Calculated properties

Within r2SCAN, Cu2ZnGe2 (space group P3m1) is found to have a formation energy of -0.03 eV/atom.

zinc-blende CoO (space group F-43m) was studied in HSE06, where its calculated band gap equals 2.37 eV.

NaMn3AlO8 (space group P-1) was studied in HSE06, where its max. atomic moment equals 2.57 Bohr magnetons, its magnetization equals 0.00 T and its magnetic energy difference ΔE = E_other − EFM (lowest-energy other order) equals -15 meV per magnetic atom.

FeScTaO5 (space group P21) was studied in r2SCAN+U, where its formation energy equals -3.03 eV/atom.

Within r2SCAN, SrCoMnN2 (space group P-1) is found to have a V/N of 13.4 Å^3/atom.

Within r2SCAN+rVV10, In2GeSe5 (space group Pc) is found to have a V/N of 28.3 Å^3/atom.

MgN₄Ta₂ (space group Cc, no. 9) was studied in r2SCAN, where its V/N equals 12.2 Å^3/atom.

Within r2SCAN, Al₂NbO₅ (space group P1̄, no. 2) (no spin) is found to have a V/N of 10.0 Å^3/atom.

In₂Mg₄O₈ (space group Cm, no. 8) was studied in r2SCAN, where its crystal density equals 4.90 g/cm³, its energy above the convex hull of competing phases equals 122 meV atom⁻¹ and its cohesive energy per atom equals 4.69 eV/atom.

Within r2SCAN+rVV10, O₅Pb₂Zr (space group P2₁/c, no. 14) is found to have a crystal density of 8.58 g/cm³, an energy above the convex hull of competing phases of 37 meV atom⁻¹ and a cohesive energy per atom of 5.41 eV/atom.

The (001) surface plane of CuO₃₀V₁₂ (space group C2/m, no. 12) was studied in r2SCAN, where its work function equals 5.24 eV.

Within r2SCAN+rVV10, CdSn2As2 (space group Pc) is found to have a crystal density of 6.23 g/cm³, an energy above the convex hull of competing phases of 26 meV atom⁻¹, a cohesive energy per atom of 3.00 eV/atom and an electronic density of states at the Fermi level N(EF) of 0.01 per eV per atom.

GaSi (space group P1̄, no. 2) was studied in r2SCAN, where its crystal density equals 4.01 g/cm³, its energy above the convex hull of competing phases equals 43 meV atom⁻¹ and its cohesive energy per atom equals 3.71 eV/atom.

CoFeLu (space group Imma, no. 74) was studied in r2SCAN, where its FM stabilisation energy with both spin configurations on a common structure equals 158.8 meV per magnetic atom, its shift in FM stabilisation energy relative to antiparallel order for each 1% of volume expansion equals 1.30 meV per magnetic atom and its local moment size ratio mFM/m_AFM equals 1.15.

Within r2SCAN+U, GaO₆Ti₃ (space group P1̄, no. 2) is found to have a calculated band gap of 0.74 eV.

Within r2SCAN, Nb4Cr3Cu3 (space group P-3m1) is found to have a crystal density of 8.10 g/cm³, an energy above the convex hull of competing phases of 79 meV atom⁻¹, a cohesive energy per atom of 4.72 eV/atom and an electronic density of states at the Fermi level N(EF) of 0.47 per eV per atom.